Computed values

In$_{2}$GaAsPSb (space group Pc), 2/2 superlattice | PET-OMat-S (machine-learned potential) | K$_{0}$: 47 GPa
zinc-blende GaP (space group F-43m) | PET-OMat-S+D3(BJ) (machine-learned potential) | K$_{0}$: 82 GPa; vs lab value: bulk modulus 87.4 GPa (zincblende, EXAFS)
NiPd (space group P$\bar{6}$m2), 1/1 superlattice | MEAM (force field) | K$_{0}$: 185 GPa
Rb2Au6P2IBr (space group P3m1), 1 + 1 superlattice | PBEsol | K$_{0}$: 14 GPa